Simulation summary

CaAg2GeS4 (I222) by evGW0@r²SCAN → median of the optical transition energies 6.592 eV
Mg4TeS3O16 (P-43m) by PBEsol → median of the optical transition energies 11.42 eV
Ba3SiS5 (P-43m) by PBEsol → median of the optical transition energies 6.013 eV
Li4HfTi3Rh4Pb4 (P-43m) by r²SCAN → median of the optical transition energies 2.716 eV, ΔE_mix vs. F-43m LiHfRhPb and F-43m LiTiRhPb 1.179 meV per atom
FeSi-type OsSi by PBEsol → median of the optical transition energies 2.729 eV
Cu2GeSe3 (Cmc21) by HLE16 → median of the optical transition energies 2.635 eV
ramsdellite TiO2 (Pnma) by mBJ → median of the optical transition energies 6.610 eV
KIn2ClBr2 (I4/mmm), rubidium-on-potassium substitution, sublattice concentration 1/5 by PBEsol → median of the optical transition energies 4.301 eV
TaNbO5 (P4/nmm) by RS-DDH → median of the optical transition energies 8.733 eV
CsICl6 (R-3m) by TASK → median of the optical transition energies 5.518 eV
CsKS (Pnma) by r²SCAN → median of the optical transition energies 6.434 eV
Na2TiF6 (P-31m) by r²SCAN → median of the optical transition energies 9.497 eV